First-principles data

melt-quenched amorphous InGaZnO4 (quench rate 270 K/ps), Zn atom (bonded to 4 O; 2.87 Å from the defect) at interstitial H (charge +1; as a hydroxyl; nearest metals Zn at 2.5 Å, Ga at 2.6 Å, In at 2.6 Å, Zn at 2.9 Å and In at 3.1 Å) by r²SCAN (remark: such values missed their lab check; a learned potential made the glass) → ⁶⁷Zn quadrupole coupling C_Q (eQV_zz/h) 31.8 MHz, asymmetry parameter of the nuclear quadrupole interaction 0.75